First-principles data

At the the study of a defect (r²SCAN, against HSE06's band edges) level, the Hᵢ defect in CuZn₂AlSe₄ (I4̄2m, no. 121) shows a ΔEf of the defect at midgap under optimal growth conditions for its formation of 1.98 eV.